Computed values

Compound & Symmetry & Case & Functional & Remark & Result \\
\hline
diamond-cubic Ge & Fd-3m & substitutional Ni atom (Ni_Ge), minimum-energy configuration at every charge state & DFT-HSE06 & - & change in defect formation energy at -1.5% volumetric strain under hydrostatic deformation, charge state -2, Fermi level at the VBM -20 meV; change in defect formation energy at +1.5% volumetric strain under hydrostatic deformation, charge state -2, Fermi level at the VBM 14 meV; formation energy shift for q = -2 at E_F = E_V under -2% in-plane biaxial strain on (001), energetically preferred orientation -306 meV; formation energy shift for q = -2 at E_F = E_V under +2% in-plane biaxial strain on (001), energetically preferred orientation -411 meV; change in defect formation energy at -1% strain under uniaxial stress along [110] for charge state -2, most favorable orientation, Fermi level at the VBM -166 meV; change in defect formation energy at +1% strain under uniaxial stress along [110] for charge state -2, most favorable orientation, Fermi level at the VBM -132 meV \\
IrSi & Pnma & Ru migration by the vacancy mechanism, on Ir's site, paired with a vacancy of Ir, axes b < a < c, rich limits set by the pure elements or spontaneous vacancies, ignoring other compounds & RPBE on r²SCAN geometries & the same calculation in r2SCAN missed its lab check; an upper bound; diffusion in real samples may be far faster & activation energy for diffusion including vacancy formation in the iridium-rich limit 4.21 eV; activation energy for diffusion including vacancy formation in the silicon-rich limit 2.88 eV \\
bare Ir(111) & - & band of the antisymmetric Mo-F stretch of F bonded to Mo (the higher in wavenumber of 2 such; one mode per cell) at the reacting site after the step MoF6 → MoF5* + F*, 1.0 nm² cell & DFT-PBEsol & such values missed their lab check in r2SCAN+rVV10; the product may have lower forms & harmonic vibrational frequency 705 cm^-1 \\
Ni2Si & Pnma & La dopant on a Si site (La_Si), element-rich limits at μ_i = μ_i(pure element) or where a vacancy formation energy reaches zero, other compounds neglected & DFT-r2SCAN & not checked against measurements & dissolution energy of La from bulk La (Ni-rich) 2.14 eV; dissolution energy of La from bulk La (Si-rich) 3.72 eV \\
Si dangling bond (backed by two O and one Si) with added NH2 near the interface of SiO2 on Si(001) (model 2) & - & 0.9 Å into the a-SiO2 from interface 1 & HISS & one site in one model; the defect moves or rebonds away from this site; the site was built around H, so may be tight; a lower structure may be missing; its depth differs with its charge; not checked against measurements & energy released on binding a free NH2 radical, E_F at the VBM of Si 2.46 eV; binding energy relative to an isolated NH2 radical (positive if bound), E_F at the middle of the Si gap 3.16 eV; ΔE_b (positive if bound) vs. free •NH2, E_F = E_c of Si 3.87 eV \\
V_O+NH defect near the interface of a-Al2O3 on β-Ga2O3(-201) & - & 1.1 Å into the a-Al2O3 from interface 1 & DFT-HSE06 & one site in one model; a lower structure may be missing; not checked against measurements & binding energy (positive if bound) relative to a free NH radical (Fermi level at mid-gap of β-Ga2O3) 4.16 eV \\
polar orthorhombic (Pca21) HfO2 with Y on 6.25% of the cation sites and V on 6.25% of the cation sites & - & stress-free, one quasi-random Hf28Y2V2O64 cell & DFT-r2SCAN & not checked against measurements & bulk modulus K (VRH) 164 GPa; G_VRH 88 GPa \\
scission of Al(CH3)ClI* into AlClI* and CH3* on Al-terminated ZrAl3 (110) in the D0₂₃ (ZrAl3-type) structure & - & - & r²SCAN+rVV10//rev-vdW-DF2 & the same calculation in rev-vdW-DF2 missed its lab check; the top lies below the separated reactants or products & intrinsic activation energy of the surface step, from the adsorbed reactant 0.23 eV; transition-state energy referenced to the vapour-phase reactant -1.89 eV \\
Si at the fcc Cu Σ13(510)[001] STGB & - & 1.02 at/nm² of solute & DFT-PBEsol & the same calculation in r2SCAN missed its lab check & E_seg at the most stable site (reference: most stable site in bulk Cu, negative = bound) -0.33 eV \\
α-cristobalite SiO2(101) with 4.9 single silanols per nm² & - & band of the Si-O stretch of OH bonded to Si (mixed with the motion of the slab's own bonds; 3 modes per cell) at the reacting site after the step O-H* + HfI4 → O-HfI3* + HI, 1.6 nm² cell & DFT-PBEsol & not checked against measurements; the product may have lower forms; rough, from few k-points & I_IR per cell (in-plane, x + y) 220 km/mol \\
missing sulfur atom with 2 added fluorine atoms near the monolayer-WS2/amorphous-HfO2 interface & - & within 1L WS2, 1.5 Å away from interface no. 1 & r²SCAN+rVV10 & one site in one model; shallow levels aren't counted; includes a wider rearrangement of the stack & stable charge state with the Fermi level at the VBM of monolayer WS2 0.00 e; lowest-energy charge state when the Fermi level is at the conduction band edge of the WS2 monolayer -2 e \\
aqueous cleavage of the Si-C bond of SiH-CH2 at a corner of the cage Si4(CH2)6, whose other corners bear H (a cluster model of SiC) by acid hydrolysis with H3O⁺ & - & with 3 extra water molecules treated explicitly, 1 mol L⁻¹ etchant, via a dissociative pathway & ωB97M-V/C-PCM//B3LYP-D4 & this method missed its lab check; the change with temperature is unreliable; probably too high, as the hydronium must stay beside the bond & log10 of the Eyring rate constant per bond (s⁻¹) at 80 °C and 1 M etchant -14.4; log10 of the Eyring rate constant per bond (s⁻¹) at 160 °C and 1 M etchant -10.9 \\
Mo3Al & Pm-3n & Na migration by the vacancy mechanism, on Mo's site, paired with a vacancy of Mo, rich limits set by the pure elements or spontaneous vacancies, ignoring other compounds & optB86b-vdW on r²SCAN geometries & the same calculation in r2SCAN missed its lab check; an upper bound; diffusion in real samples may be far faster & activation energy for diffusion including vacancy formation in the molybdenum-rich limit 5.60 eV; activation energy for diffusion including vacancy formation in the aluminum-rich limit 5.30 eV \\
amorphous In-Ga-Zn oxide (In:Ga:Zn = 1:3:6) & - & In atom (bonded to 6 O; to 5 O without the defect; 2.75 Å from the defect) at interstitial H (charge -1; as a hydroxyl; nearest metals Zn at 2.3 Å, Zn at 2.3 Å, Zn at 2.6 Å, Zn at 2.7 Å and In at 2.8 Å) & DFT-r2SCAN & such values missed their lab check, which had only other elements; a learned potential made the glass; metals trap two of the electrons, and in HSE06 such forms are almost never as stable as charge +1 & quadrupole coupling constant C_Q of ¹¹⁵In 121 MHz; quadrupolar asymmetry parameter η_Q 0.80 \\
monoclinic ZrO2 & P21/c & Os dopant on a Zr site (Os_Zr), charge -3, spin 1/2, about C1 symmetry, nucleus: Zr with 7 O at 2.05 to 2.36 Å, 3.65 Å from the atom with the most spin & DD-PBE0 on HSE06 geometries & hardly checked against measurements for such a metal; this charge is never the stable one; the isotropic part is numerically unsure by about 3 MHz; the isotropic part lacks core polarization & ⁹¹Zr isotropic hyperfine coupling constant -5.36 MHz \\
ZrN(100) + 7.2 I/nm² (adsorbed on the bare surface) & - & removal of one surface atom as ZrI(g), simulation cell with a 0.84 nm² cross-section parallel to the surface & r²SCAN+rVV10 & not checked against measurements; an upper bound & E_removal (easiest site found, any ligands from the surface) 7.47 eV \\